hybrid DFT (HSE06) gives stannite BeCu2SnSe4 (I-42m) (on the lattice of BeCu2GeSe4) a theoretical band gap of 0.7 eV. hybrid DFT (HSE06) predicts that Hg$_3$Mg$_3$Se$_5$Te (P3m1, #156) has a theoretical band gap of 0.2 eV. hybrid DFT (HSE06) gives Au$_3$Ca$_4$Sb (I4/mmm, #139) a theoretical band gap of 0.0 eV. HSE06+D3 gives CO$_2$ (carbon dioxide) (R-3c, #167) (at 2 GPa) a theoretical band gap of 8.5 eV. vdW-DF3-opt1 predicts that W$_2$N$_3$ (ditungsten trinitride) (P6$_3$/mmc, #194) has a theoretical band gap of 0.0 eV. hybrid DFT (HSE06) predicts that VMo$_3$Se$_3$Te$_5$ (P3m1, #156) has a theoretical band gap of 0.0 eV. hybrid DFT (HSE06) predicts that KIrSe2 (P-3m1) (on the lattice of KIrS2) has a theoretical band gap of 2.1 eV. Experimentally, Y3Al5O12 (Ia-3d) has an optical gap of 6.4 eV (garnet, single crystal). hybrid DFT (HSE06) gives YAG (YAG) (Ia-3d, #230) a theoretical band gap of 6.3 eV.